Relaxed structures from a DFT study of a Si vacancy near the interface of HfO2 on Si(001)

They can include metastable forms and reference structures, such as a clean host or a free molecule. Learned potentials proposed many of the starting structures, and made any amorphous part.

A periodic cell (H4Hf39O90Si103, charge +1, net moment 1 μB), relaxed in r2SCAN:
236
Lattice="10.8885 0 0 0 10.8885 0 -0.3885 -0.5417 31.6355" pbc="T T T"
O 1.425 9.458 0.129
O 1.104 4.084 0.406
Si 7.702 8.45 0.396
Si 0.224 10.561 0.358
Si 5.419 10.765 0.426
Si 2.413 3.111 0.597
Si 2.479 8.303 0.617
Si -0.009 5.24 0.714
Si 6.043 5.105 0.889
Si 7.659 3.378 1.023
Si 9.395 9.563 1.635
Si 1.246 1.356 1.713
Si 6.625 1.415 1.815
Si 4.054 4.188 1.898
Si 1.23 6.822 1.887
Si 3.988 9.544 1.874
Si 6.994 6.902 2.135
Si 9.364 4.358 2.354
Si 8.05 0.006 3.082
Si 10.572 8.097 3.075
Si 2.495 -0.048 3.188
Si 5.19 2.628 3.232
Si 10.76 2.66 3.228
Si 2.62 5.48 3.232
Si 5.336 8.158 3.249
Si 8.959 6.492 3.856
Si 9.373 1.297 4.541
Si 1.246 4.047 4.526
Si 1.084 9.427 4.485
Si 6.694 9.551 4.511
Si 3.839 1.282 4.578
Si 6.569 3.945 4.584
Si 3.935 6.817 4.599
Si 7.977 7.986 5.749
Si 10.619 5.382 5.761
Si 10.684 -0.094 5.89
Si 5.278 -0.048 5.909
Si 7.989 2.638 5.894
Si 5.264 5.383 5.906
Si 2.49 8.136 5.882
Si 2.535 2.675 5.956
Si 1.144 1.294 7.243
Si 9.334 4.043 7.201
Si 1.097 6.741 7.186
Si 6.63 6.75 7.222
Si 9.323 9.37 7.183
Si 3.881 9.478 7.227
Si 6.614 1.301 7.278
Si 3.901 4.026 7.29
Si 7.965 -0.125 8.589
Si 2.536 -0.045 8.592
Si 10.694 2.676 8.591
Si 2.485 5.381 8.601
Si 7.994 5.399 8.582
Si 5.238 8.108 8.582
Si 10.687 8.093 8.615
Si 5.268 2.666 8.652
Si 9.332 1.296 9.928
Si 1.187 9.475 9.941
Si 3.865 1.3 9.979
Si 1.148 4.013 9.989
Si 6.643 4.061 9.954
Si 3.885 6.747 9.953
Si 9.333 6.729 9.985
Si 6.573 9.45 9.976
Si 5.207 -0.064 11.348
Si 10.734 -0.032 11.291
Si 8 2.701 11.298
Si 5.262 5.378 11.328
Si 2.54 8.125 11.319
Si 7.921 8.06 11.328
Si 2.519 2.653 11.365
Si 10.697 5.381 11.372
Si 9.329 9.473 12.547
Si 6.561 1.4 12.595
Si 3.911 4.013 12.691
Si 1.221 6.744 12.687
Si 1.166 1.298 12.756
Si 9.343 4.021 12.753
Si 6.587 6.706 12.765
Si 3.858 9.458 12.752
Si 7.968 0.02 13.787
Si 10.668 8.129 13.924
Si -0.146 2.701 14.142
Si 5.252 2.677 14.103
Si 2.624 5.393 14.07
Si 5.196 8.063 14.117
Si 2.52 -0.054 14.162
Si 7.967 5.342 14.162
Si 6.657 9.574 15.129
Si 9.221 1.299 15.279
Si 9.44 6.746 15.373
Si 1.094 9.399 15.403
Si 3.94 1.286 15.533
Si 1.289 4.072 15.489
Si 6.572 4.008 15.579
Si 3.899 6.704 15.616
Si 8.092 8.328 16.418
Si 10.305 10.584 16.548
Si 1.957 7.598 16.637
Si 5.534 -0.028 16.73
Si 0.307 5.844 16.693
Si 7.665 2.28 16.763
Si 2.891 2.946 16.871
Si 5.126 5.191 17.091
O 9.158 9.467 17.18
O 6.618 1.096 17.3
O 6.958 7.64 17.315
O 4.013 4 17.544
O 4.984 9.888 17.945
O 10.567 0.411 18.007
H 8.364 2.825 17.952
H 2.142 8.029 18.041
O -0.047 5.395 18.202
O 2.324 2.306 18.261
O 5.714 5.744 18.517
Hf 5.961 7.995 19.029
Hf 9.206 10.229 19.304
O 7.702 8.975 19.393
Hf 0.978 1.391 19.455
O 1.657 10.292 19.53
O 3.894 7.897 19.56
Hf 3.664 10.004 19.695
O 10.553 2.83 19.779
O 8.566 6.141 19.843
O 8.068 0.899 19.885
O 4.313 1.068 19.925
O 5.961 3.015 20.035
Hf 10.102 4.849 19.962
Hf 3.924 3.176 20.197
O 10.098 8.744 20.298
Hf 6.823 4.954 20.447
O 2.465 4.565 20.468
O 5.479 9.73 20.612
O 8.494 3.773 20.665
O 6.507 7.124 20.739
O 10.47 0.374 20.779
Hf 6.229 0.91 20.774
O 4.801 5.071 21.041
O 2.071 1.975 21.059
Hf 3.31 6.628 21.118
Hf 8.374 7.848 21.172
Hf 9.2 2.006 21.39
O 0.333 5.271 21.541
Hf 0.84 9.582 21.473
O 1.499 7.648 21.563
O 2.932 10.069 21.624
O 7.627 9.882 21.878
O 7.3 1.944 22.198
O 4.021 2.905 22.23
Hf 1.66 3.815 22.284
O 4.413 7.666 22.317
O 9.128 6.346 22.419
O 6.887 4.938 22.501
O 5.231 0.476 22.631
O -0.226 2.826 22.564
Hf 3.191 0.864 22.731
Hf 5.696 9.107 22.742
O 10.176 8.735 22.847
O 3.002 5.478 22.908
Hf 0.148 6.762 22.993
Hf 4.983 4.573 23.191
O 7.407 7.956 23.248
O 1.064 -0.238 23.266
O 9.221 0.773 23.411
O 2.043 2.257 23.686
Hf 8.617 9.758 23.717
Hf 7.834 6.008 24.03
Hf 0.208 1.492 24.1
Hf 6.779 1.494 24.114
O 0.855 5.052 24.073
O 1.627 7.75 24.333
O 5.878 3.239 24.42
O 6.672 10.358 24.407
O 3.319 -0.271 24.471
O 5.742 5.971 24.544
O 9.932 6.654 24.846
O 4.985 8.561 24.76
O 3.622 4.282 24.987
Hf 2.59 6.037 24.954
O 8.526 4.418 25.255
Hf 1.667 9.597 25.253
O 5.147 1.291 25.569
O 0.276 2.876 25.565
O 8.851 9.619 25.711
O 0.765 0.424 25.799
O 7.976 1.533 25.784
Hf 10.512 4.811 25.791
O 7.661 7.046 25.856
Hf 4.803 10.245 25.883
Hf 5.689 7.236 26.13
Hf 4.405 3.024 26.215
O 3.674 6.8 26.518
O 1.419 5.669 26.572
Hf 9.422 7.776 26.576
O 0.353 8.735 26.712
O 3.073 9.488 26.779
Hf 7.799 3.292 26.915
O 5.878 4.097 27.007
O 6.234 9.184 27.065
Hf 8.031 -0.136 27.338
Hf 0.515 1.837 27.374
O 2.653 2.728 27.361
O 9.789 3.385 27.391
O 9.907 5.998 27.539
O 9.854 0.514 27.844
O 4.509 0.357 27.94
O 7.138 1.687 28.067
O 6.14 6.699 28.143
Hf 2.372 6.658 28.162
O 8.935 8.911 28.221
O 1.471 0.234 28.535
Hf -0.038 9.733 28.664
O 7.844 4.325 28.782
O 3.727 5.306 28.801
Hf 3.148 9.934 28.791
Hf 10.127 4.622 29.049
Hf 5.878 4.876 29.033
O 1.659 8.465 28.981
O 0.593 2.99 29.081
O 6.972 -0.476 29.214
O 4.846 2.989 29.197
Hf 2.582 3.611 29.187
O 1.233 5.368 29.228
O 4.391 8.441 29.245
Hf 6.378 8.458 29.187
Hf 5.648 1.144 29.292
O 7.543 7.397 30.519
O 10.255 10.302 30.485
O 4.438 -0.033 30.652
O 2.701 2.414 30.78
O 9.746 5.038 30.966
O 5.596 5.111 30.999
H 2.732 7.095 31.089
H 7.857 2.638 31.286
O 6.099 9.027 31.607

A periodic cell (H4Hf39O90Si103, charge +1, net moment 1 μB), relaxed in r2SCAN:
236
Lattice="10.8885 0 0 0 10.8885 0 -0.3885 -0.5417 31.6355" pbc="T T T"
O 1.453 9.469 0.115
O 6.626 9.709 0.057
O 1.197 4.181 0.369
Si 7.717 8.471 0.421
Si 0.228 10.531 0.384
Si 5.569 0.007 0.548
Si 2.432 3.118 0.579
Si 0.019 5.272 0.7
Si 2.514 8.342 0.657
Si 5.984 5.028 0.797
Si 7.688 3.361 0.983
Si 1.25 1.378 1.699
Si 9.433 9.512 1.723
Si 4.075 4.143 1.915
Si 1.245 6.844 1.934
Si 4.028 9.631 1.86
Si 6.739 1.464 1.972
Si 6.803 6.891 1.986
Si 9.417 4.346 2.268
Si 8.135 0.002 3.165
Si 2.6 0.074 3.17
Si 10.776 2.671 3.211
Si 2.675 5.497 3.234
Si 5.302 8.195 3.213
Si 10.731 8.203 3.188
Si 5.327 2.749 3.326
Si 8.151 5.876 3.701
Si 1.316 4.031 4.508
Si 6.755 9.489 4.506
Si 1.226 9.553 4.515
Si 3.967 1.349 4.607
Si 9.437 1.326 4.592
Si 6.707 4.175 4.637
Si 3.976 6.835 4.621
Si 8.06 7.86 5.669
Si 5.364 -0.063 5.914
Si 10.749 -0.066 5.931
Si 8.032 2.689 5.909
Si 2.571 8.184 5.901
Si 2.597 2.672 5.99
Si 0.029 5.254 6.024
Si 5.266 5.416 5.992
Si 9.379 9.323 7.141
Si 1.204 1.304 7.289
Si 6.684 1.31 7.281
Si 3.936 4.032 7.341
Si 9.383 4.032 7.274
Si 1.241 6.798 7.283
Si 6.686 6.769 7.254
Si 3.962 9.498 7.261
Si 8.03 -0.144 8.566
Si 2.597 -0.042 8.619
Si 10.763 2.669 8.649
Si 8.039 5.415 8.618
Si 5.309 8.127 8.614
Si 10.726 8.102 8.642
Si 5.321 2.656 8.668
Si 2.573 5.383 8.685
Si 9.377 1.275 9.944
Si 3.915 1.306 10.008
Si 1.193 4.029 10.04
Si 6.691 4.056 9.973
Si 9.38 6.736 10.018
Si 3.966 6.766 10.003
Si 1.234 9.482 9.962
Si 6.635 9.471 9.998
Si -0.109 -0.034 11.313
Si 8.042 2.688 11.308
Si 2.583 8.128 11.341
Si 7.964 8.068 11.35
Si 5.254 -0.06 11.368
Si 2.565 2.655 11.393
Si 5.32 5.373 11.359
Si 10.732 5.388 11.407
Si 6.597 1.402 12.616
Si 9.369 9.476 12.57
Si 3.954 4.016 12.716
Si 1.26 6.75 12.711
Si 1.204 1.3 12.777
Si 9.376 4.013 12.77
Si 6.634 6.707 12.79
Si 3.897 9.461 12.769
Si 7.997 0.017 13.8
Si 10.702 8.129 13.942
Si 5.285 2.674 14.123
Si 2.656 5.392 14.086
Si 5.226 8.058 14.129
Si 2.553 -0.056 14.176
Si -0.117 2.697 14.157
Si 8 5.331 14.181
Si 6.683 9.57 15.141
Si 9.243 1.297 15.291
Si 9.468 6.742 15.383
Si 1.125 9.399 15.419
Si 3.965 1.284 15.549
Si 1.313 4.07 15.5
Si 6.6 4.002 15.602
Si 3.925 6.704 15.629
Si 8.107 8.313 16.423
Si 10.323 10.575 16.547
Si 1.981 7.595 16.646
Si 5.548 -0.038 16.739
Si 0.331 5.844 16.698
Si 7.684 2.267 16.78
Si 2.905 2.939 16.88
Si 5.137 5.182 17.096
O 9.178 9.454 17.183
O 6.638 1.08 17.312
O 6.973 7.627 17.321
O 4.022 3.997 17.553
O 4.985 9.872 17.948
O 10.567 0.412 18.005
H 8.385 2.808 17.971
H 2.156 8.025 18.051
O -0.039 5.398 18.205
O 2.332 2.3 18.27
O 5.716 5.741 18.524
Hf 5.947 7.986 19.021
Hf 9.201 10.219 19.288
Hf 0.967 1.385 19.448
O 7.683 8.979 19.395
O 1.638 10.276 19.525
O 3.876 7.869 19.561
Hf 3.642 9.982 19.69
O 10.545 2.826 19.768
O 8.549 6.146 19.835
O 8.055 0.883 19.866
O 4.301 1.043 19.921
Hf 10.081 4.847 19.948
O 5.942 3.004 20.012
Hf 3.914 3.153 20.199
O 10.08 8.731 20.287
Hf 6.794 4.944 20.432
O 2.443 4.54 20.471
O 8.471 3.767 20.636
O 5.449 9.703 20.608
O 6.485 7.121 20.737
O 10.455 0.366 20.768
Hf 6.218 0.867 20.761
O 4.777 5.047 21.039
O 2.057 1.956 21.057
Hf 3.294 6.597 21.118
Hf 8.353 7.839 21.159
Hf 9.173 2 21.362
O 0.304 5.268 21.528
Hf 0.82 9.564 21.46
O 1.478 7.632 21.568
O 2.91 10.062 21.621
O 7.567 9.904 21.883
O 7.271 1.936 22.16
O 4.026 2.863 22.233
Hf 1.618 3.798 22.268
O 4.375 7.651 22.31
O 9.091 6.341 22.41
O -0.263 2.814 22.544
O 6.861 4.945 22.48
O 5.211 0.455 22.631
Hf 3.171 0.864 22.724
Hf 5.652 9.092 22.736
O 10.13 8.727 22.831
O 2.995 5.416 22.922
Hf 0.113 6.752 22.989
Hf 4.985 4.519 23.214
O 7.373 7.966 23.244
O 1.02 -0.278 23.263
O 9.178 0.765 23.385
O 1.997 2.243 23.664
Hf 8.577 9.751 23.702
O 0.815 5.03 24.046
Hf 7.78 6.011 24.009
Hf 0.167 1.47 24.077
Hf 6.751 1.5 24.072
O 1.594 7.706 24.334
O 6 3.27 24.398
O 3.263 -0.263 24.468
O 5.668 5.994 24.505
O 6.614 10.364 24.451
O 4.927 8.566 24.737
O 9.883 6.655 24.832
Hf 2.576 5.965 24.932
O 3.623 4.209 25.078
O 8.498 4.423 25.189
Hf 1.603 9.571 25.21
O 0.194 2.851 25.53
O 5.077 1.359 25.557
O 7.961 1.526 25.744
O 8.811 9.606 25.691
O 0.696 0.398 25.787
Hf 10.456 4.791 25.756
Hf 4.783 10.278 25.833
O 7.59 7.017 25.863
Hf 5.613 7.245 26.11
Hf 4.322 2.987 26.423
O 1.359 5.603 26.525
O 3.604 6.78 26.506
Hf 9.358 7.761 26.56
O 0.296 8.711 26.705
O 3.038 9.422 26.712
Hf 7.723 3.317 26.82
O 5.861 4.222 26.901
O 6.172 9.199 27.039
Hf 7.964 -0.102 27.269
Hf 0.423 1.827 27.349
O 2.444 2.699 27.35
O 9.708 3.377 27.346
O 9.854 5.985 27.512
O 4.412 0.35 27.9
O 9.777 0.482 27.854
O 7.057 1.742 27.985
Hf 2.217 6.601 28.095
O 6.007 6.774 28.164
O 8.846 8.885 28.211
O 1.385 0.201 28.532
Hf 3.039 9.881 28.646
O 7.769 4.36 28.724
Hf -0.138 9.71 28.672
O 4.67 2.982 28.775
O 3.596 5.31 28.774
Hf 5.786 4.909 28.903
O 1.604 8.411 28.941
Hf 9.991 4.6 29.031
O 6.931 -0.398 29.132
O 0.451 2.95 29.101
Hf 5.571 1.174 29.226
Hf 2.426 3.609 29.171
O 1.106 5.334 29.192
Hf 6.387 8.531 29.186
O 4.44 8.702 29.422
O 7.5 7.428 30.53
O 10.196 10.231 30.519
O 2.723 2.444 30.752
O 4.708 0.294 30.861
O 5.498 4.881 30.866
O 9.738 5.055 30.964
H 2.745 7.086 31.143
H 7.805 2.551 31.225

A periodic cell (H4Hf39O90Si103, charge +1, net moment 1 μB), relaxed in r2SCAN:
236
Lattice="10.8885 0 0 0 10.8885 0 -0.3885 -0.5417 31.6355" pbc="T T T"
O 1.183 4.094 0.27
Si 7.631 8.387 0.413
Si 5.355 10.698 0.422
Si 0.082 10.624 0.539
Si 2.453 3.098 0.555
Si 10.859 5.124 0.647
Si 7.514 3.214 0.813
Si 5.985 5.067 0.827
Si 2.361 8.214 0.843
O 0.956 9.22 1.094
Si 1.318 1.37 1.727
Si 9.134 9.679 1.693
Si 6.501 1.374 1.835
Si 4.022 4.191 1.912
Si 3.976 9.502 1.913
Si 9.342 4.047 2.042
Si 1.177 6.587 2.002
Si 6.956 6.803 2.126
Si 0.115 8.578 2.608
Si 2.63 0.07 3.204
Si 7.894 0.055 3.201
Si 10.753 2.575 3.169
Si 5.254 2.753 3.276
Si 5.331 8.104 3.26
Si 2.602 5.38 3.355
Si 8.41 5.516 3.669
Si 1.18 9.596 4.476
Si 9.322 1.331 4.565
Si 3.888 1.425 4.633
Si 1.12 4.007 4.56
Si 6.692 4.121 4.613
Si 3.906 6.817 4.636
Si 6.592 9.553 4.589
Si 10.394 5.399 5.62
Si 10.656 -0.043 5.901
Si 7.937 2.658 5.95
Si 2.442 8.162 5.874
Si 5.202 -0.009 5.954
Si 2.468 2.716 5.988
Si 5.25 5.422 5.962
Si 7.923 8.202 5.951
Si 0.962 6.768 7.1
Si 9.287 4.07 7.23
Si 1.111 1.323 7.283
Si 6.563 1.326 7.319
Si 3.848 4.081 7.31
Si 6.596 6.814 7.284
Si 3.814 9.502 7.259
Si 9.299 9.513 7.296
Si 2.486 -0.021 8.626
Si 10.659 2.726 8.609
Si 2.398 5.45 8.563
Si 7.957 5.438 8.607
Si 10.642 8.126 8.619
Si 5.187 8.154 8.62
Si 7.931 -0.021 8.672
Si 5.21 2.709 8.669
Si 3.827 1.331 10.003
Si 9.302 1.379 9.987
Si 1.119 4.064 9.996
Si 6.598 4.102 9.971
Si 3.814 6.79 9.959
Si 9.299 6.766 10.007
Si 1.143 9.495 9.966
Si 6.54 9.495 10.006
Si 10.696 0.006 11.307
Si 7.963 2.769 11.334
Si 5.209 5.421 11.327
Si 7.887 8.098 11.344
Si 2.501 8.163 11.346
Si 5.177 -0.023 11.369
Si 2.484 2.698 11.371
Si 10.67 5.422 11.385
Si 6.535 1.44 12.614
Si 9.298 9.509 12.565
Si 3.882 4.047 12.704
Si 1.193 6.777 12.711
Si 1.138 1.336 12.767
Si 9.318 4.073 12.779
Si 6.549 6.741 12.772
Si 3.831 9.494 12.771
Si 7.945 0.061 13.798
Si 10.642 8.163 13.936
Si 5.225 2.713 14.113
Si 2.604 5.426 14.085
Si 5.17 8.099 14.13
Si 2.496 -0.014 14.17
Si -0.17 2.739 14.154
Si 7.939 5.388 14.175
Si 6.645 9.604 15.136
Si 9.203 1.333 15.294
Si 9.424 6.777 15.388
Si 1.079 9.429 15.407
Si 3.925 1.314 15.546
Si 1.278 4.097 15.506
Si 6.557 4.036 15.587
Si 3.884 6.734 15.634
Si 8.083 8.359 16.418
Si 10.297 -0.274 16.546
Si 1.941 7.63 16.646
Si 5.524 -0.001 16.735
Si 0.298 5.872 16.697
Si 7.646 2.309 16.775
Si 2.89 2.974 16.884
Si 5.122 5.217 17.099
O 9.148 9.5 17.186
O 6.599 1.127 17.317
O 6.951 7.665 17.315
O 4.013 4.026 17.57
O 10.577 0.427 18.012
H 8.342 2.859 17.965
O 4.985 9.906 17.951
H 2.117 8.061 18.052
O -0.04 5.414 18.21
O 2.349 2.329 18.288
O 5.728 5.76 18.525
Hf 5.977 8.005 19.035
Hf 9.223 10.227 19.304
O 7.726 8.969 19.4
Hf 0.991 1.39 19.451
O 1.674 10.294 19.529
O 3.909 7.899 19.561
Hf 3.679 10.003 19.689
O 10.573 2.833 19.785
O 8.576 6.142 19.838
O 8.084 0.896 19.885
O 4.319 1.069 19.937
O 5.974 3.012 20.022
Hf 10.116 4.851 19.959
Hf 3.933 3.176 20.163
O 10.124 8.74 20.291
Hf 6.837 4.958 20.43
O 2.485 4.566 20.464
O 8.506 3.771 20.65
O 5.502 9.736 20.606
O 10.489 0.373 20.785
Hf 6.242 0.926 20.764
O 6.524 7.131 20.751
O 4.821 5.068 21.031
O 2.083 1.972 21.058
Hf 3.335 6.623 21.111
Hf 8.4 7.842 21.168
Hf 9.219 2.009 21.38
O 0.357 5.261 21.536
Hf 0.861 9.575 21.466
O 1.522 7.641 21.558
O 2.95 10.066 21.623
O 7.662 9.861 21.88
O 7.322 1.946 22.191
O 4.043 2.898 22.21
Hf 1.682 3.803 22.273
O 4.428 7.667 22.317
O 9.156 6.331 22.41
O 6.912 4.928 22.487
O 5.267 0.473 22.629
O -0.208 2.816 22.568
Hf 3.228 0.866 22.713
Hf 5.73 9.095 22.725
O 10.2 8.719 22.841
O 3.033 5.464 22.898
Hf 0.176 6.752 22.982
Hf 5.011 4.551 23.174
O 1.084 -0.261 23.272
O 7.438 7.94 23.254
O 9.23 0.766 23.42
O 2.069 2.241 23.677
Hf 8.647 9.74 23.719
Hf 7.863 5.986 24.016
Hf 0.234 1.474 24.091
Hf 6.827 1.478 24.106
O 0.888 5.036 24.059
O 1.66 7.739 24.327
O 5.912 3.218 24.403
O 6.706 10.344 24.404
O 3.357 -0.272 24.463
O 5.774 5.954 24.531
O 9.969 6.638 24.838
O 5.024 8.552 24.752
Hf 2.627 6.021 24.929
O 3.658 4.264 24.977
O 8.566 4.394 25.245
Hf 1.716 9.59 25.231
O 5.194 1.281 25.57
O 0.318 2.852 25.558
O 8.893 9.603 25.719
O 0.774 0.392 25.798
O 8.016 1.503 25.797
Hf 10.553 4.788 25.771
O 7.7 7.021 25.848
Hf 4.853 10.235 25.875
Hf 5.727 7.223 26.109
Hf 4.449 3.01 26.206
O 3.715 6.787 26.488
O 1.46 5.646 26.55
Hf 9.454 7.753 26.564
O 0.403 8.701 26.72
O 3.123 9.48 26.763
Hf 7.848 3.266 26.91
O 5.933 4.08 26.982
O 6.286 9.171 27.064
O 2.689 2.693 27.344
Hf 8.083 -0.159 27.357
Hf 0.558 1.808 27.366
O 9.836 3.361 27.382
O 9.954 5.977 27.52
O 4.583 0.329 27.946
O 9.899 0.488 27.907
O 7.191 1.663 28.085
Hf 2.424 6.633 28.123
O 6.187 6.68 28.123
O 8.995 8.884 28.229
O 1.524 0.202 28.515
Hf 0.043 9.67 28.626
O 3.772 5.274 28.746
O 7.886 4.306 28.77
Hf 3.212 9.923 28.777
Hf 10.193 4.611 29.021
Hf 5.923 4.855 28.996
O 1.733 8.431 28.969
O 0.647 2.962 29.071
O 4.885 2.963 29.149
Hf 2.636 3.582 29.167
O 1.292 5.346 29.207
O 4.425 8.396 29.223
Hf 6.405 8.431 29.177
O 7.021 10.381 29.24
Hf 5.709 1.133 29.313
O 7.547 7.374 30.538
O 4.435 -0.078 30.634
O -0.277 9.971 30.588
O 2.792 2.38 30.766
O 5.557 5.105 30.95
O 9.789 5.076 30.915
H 7.458 2.385 30.993
H 2.18 7.505 31.029
O 6.03 8.954 31.611

A periodic cell (H4Hf39O90Si103, charge +2), relaxed in r2SCAN:
236
Lattice="10.8885 0 0 0 10.8885 0 -0.3885 -0.5417 31.6355" pbc="T T T"
O 6.429 9.531 0.01
O 1.157 4.098 0.29
Si 7.626 8.412 0.411
Si 5.362 10.733 0.422
Si 0.075 10.64 0.53
Si 2.435 3.11 0.556
Si 10.851 5.155 0.64
Si 7.528 3.253 0.829
Si 5.97 5.079 0.812
Si 2.363 8.242 0.827
O 0.958 9.245 1.101
Si 1.293 1.395 1.733
Si 9.137 9.69 1.691
Si 6.511 1.406 1.837
Si 4.015 4.199 1.907
Si 3.966 9.54 1.902
Si 1.186 6.61 1.986
Si 9.336 4.112 2.072
Si 6.916 6.832 2.105
Si 0.122 8.594 2.603
Si 2.618 0.092 3.201
Si 7.909 0.082 3.193
Si 10.739 2.614 3.181
Si 5.297 8.121 3.246
Si 5.255 2.773 3.274
Si 2.602 5.399 3.346
Si 8.343 5.581 3.666
Si 1.185 9.606 4.475
Si 6.587 9.565 4.548
Si 3.897 1.432 4.623
Si 9.322 1.352 4.57
Si 1.135 4.024 4.565
Si 6.683 4.139 4.623
Si 3.897 6.831 4.637
Si 10.445 5.415 5.695
Si 10.664 -0.027 5.89
Si 2.442 8.174 5.879
Si 5.208 -0.001 5.97
Si 2.477 2.718 5.997
Si 7.941 2.678 5.952
Si 5.226 5.423 5.962
Si 7.816 8.271 6.04
Si 0.996 6.779 7.138
Si 9.294 4.072 7.247
Si 1.117 1.325 7.286
Si 6.575 1.336 7.318
Si 3.849 4.077 7.323
Si 6.579 6.78 7.307
Si 3.818 9.505 7.261
Si 9.334 9.504 7.289
Si 2.491 -0.017 8.634
Si 10.669 2.723 8.62
Si 2.413 5.446 8.59
Si 7.968 5.432 8.634
Si 10.655 8.123 8.646
Si 5.182 8.17 8.639
Si 7.923 -0.027 8.674
Si 5.216 2.709 8.679
Si 3.836 1.328 10.009
Si 9.32 1.362 9.986
Si 1.126 4.059 10.01
Si 6.605 4.092 9.984
Si 3.83 6.779 9.976
Si 9.306 6.764 10.024
Si 1.157 9.497 9.978
Si 6.55 9.49 10.018
Si 10.709 0.001 11.321
Si 7.971 2.754 11.337
Si 5.222 5.414 11.346
Si 5.181 -0.024 11.382
Si 2.493 2.693 11.384
Si 10.678 5.416 11.399
Si 7.895 8.094 11.361
Si 2.512 8.16 11.355
Si 6.543 1.434 12.621
Si 9.309 9.505 12.575
Si 3.89 4.041 12.714
Si 1.203 6.77 12.717
Si 1.147 1.331 12.777
Si 9.326 4.062 12.783
Si 6.558 6.736 12.785
Si 3.839 9.488 12.779
Si 7.953 0.057 13.807
Si 10.651 8.157 13.944
Si 5.234 2.709 14.123
Si 2.612 5.422 14.095
Si 5.177 8.094 14.14
Si 2.503 -0.019 14.18
Si -0.164 2.733 14.163
Si 7.946 5.377 14.183
Si 6.648 9.602 15.14
Si 9.208 1.33 15.3
Si 9.429 6.771 15.391
Si 1.085 9.424 15.414
Si 3.932 1.311 15.547
Si 1.281 4.094 15.507
Si 6.563 4.031 15.594
Si 3.889 6.731 15.64
Si 8.083 8.352 16.424
Si 10.299 -0.281 16.55
Si 5.526 -0.005 16.74
Si 0.302 5.868 16.703
Si 1.946 7.626 16.653
Si 7.652 2.306 16.786
Si 2.89 2.969 16.885
Si 5.125 5.213 17.102
O 9.151 9.492 17.181
O 6.602 1.123 17.317
O 6.942 7.657 17.305
O 4.013 4.023 17.56
O 4.98 9.9 17.944
O 10.576 0.422 18.011
H 8.349 2.855 17.975
H 2.122 8.057 18.058
O -0.036 5.404 18.209
O 2.346 2.319 18.28
O 5.729 5.755 18.524
Hf 5.976 7.998 19.039
Hf 9.223 10.222 19.306
O 7.729 8.959 19.388
Hf 0.992 1.384 19.454
O 1.671 10.286 19.522
O 3.908 7.891 19.553
Hf 3.675 9.995 19.688
O 10.572 2.826 19.781
O 8.574 6.133 19.827
O 8.084 0.892 19.878
O 4.319 1.06 19.93
O 5.976 3.005 20.011
Hf 10.113 4.843 19.961
Hf 3.937 3.168 20.169
O 10.127 8.73 20.282
Hf 6.84 4.95 20.429
O 2.486 4.555 20.459
O 5.504 9.725 20.594
O 8.507 3.764 20.651
O 10.488 0.365 20.783
Hf 6.242 0.917 20.756
O 6.526 7.126 20.751
O 4.822 5.059 21.028
O 2.085 1.963 21.057
Hf 3.331 6.613 21.104
Hf 8.406 7.835 21.163
Hf 9.217 2.001 21.379
O 0.359 5.252 21.532
Hf 0.859 9.564 21.461
O 1.521 7.632 21.552
O 2.948 10.058 21.618
O 7.668 9.851 21.867
O 7.318 1.94 22.182
O 4.049 2.886 22.209
Hf 1.68 3.794 22.27
O 4.426 7.658 22.307
O 9.155 6.318 22.399
O 6.911 4.919 22.484
O 5.268 0.458 22.62
O -0.208 2.807 22.565
Hf 3.229 0.856 22.709
Hf 5.732 9.081 22.712
O 10.194 8.707 22.828
O 3.031 5.457 22.891
Hf 0.173 6.743 22.975
Hf 5.011 4.543 23.169
O 7.441 7.933 23.249
O 1.077 -0.276 23.272
O 9.225 0.762 23.414
O 2.069 2.229 23.673
Hf 8.646 9.734 23.711
Hf 7.862 5.98 24.008
Hf 0.233 1.464 24.086
Hf 6.826 1.471 24.097
O 0.885 5.027 24.052
O 1.653 7.73 24.321
O 5.917 3.215 24.402
O 6.708 10.336 24.396
O 3.352 -0.283 24.456
O 5.771 5.947 24.525
O 5.023 8.543 24.739
O 9.963 6.63 24.83
Hf 2.623 6.013 24.918
O 3.654 4.256 24.964
O 8.561 4.386 25.236
Hf 1.712 9.583 25.22
O 5.188 1.272 25.548
O 0.314 2.843 25.554
O 8.899 9.598 25.712
O 0.774 0.383 25.796
O 8.013 1.496 25.791
Hf 10.546 4.777 25.76
O 7.694 7.012 25.845
Hf 4.856 10.228 25.856
Hf 5.719 7.214 26.096
Hf 4.438 2.997 26.188
O 1.453 5.63 26.539
O 3.706 6.78 26.48
Hf 9.448 7.746 26.554
O 0.404 8.689 26.721
O 3.126 9.467 26.753
Hf 7.838 3.264 26.896
O 5.915 4.065 26.982
O 6.287 9.168 27.052
Hf 8.083 -0.157 27.343
O 2.686 2.688 27.34
Hf 0.554 1.802 27.361
O 9.826 3.352 27.376
O 9.951 5.969 27.513
O 4.578 0.335 27.928
O 9.899 0.478 27.902
O 7.192 1.665 28.076
Hf 2.399 6.619 28.104
O 6.175 6.676 28.114
O 8.989 8.875 28.223
O 1.522 0.194 28.512
Hf 0.042 9.662 28.614
O 3.758 5.273 28.739
O 7.876 4.309 28.761
Hf 3.211 9.916 28.752
Hf 10.178 4.604 29.01
Hf 5.91 4.853 28.982
O 1.74 8.422 28.963
O 0.639 2.958 29.066
Hf 6.422 8.434 29.149
O 4.878 2.964 29.171
Hf 2.628 3.579 29.158
O 1.279 5.339 29.206
O 7.023 10.386 29.231
Hf 5.703 1.132 29.292
O 4.454 8.433 29.251
O 7.543 7.393 30.545
O 4.446 -0.04 30.645
O -0.275 9.975 30.585
O 2.771 2.391 30.773
O 5.545 5.12 30.942
O 9.773 5.083 30.91
H 7.52 2.429 31.025
H 2.171 7.545 31.012
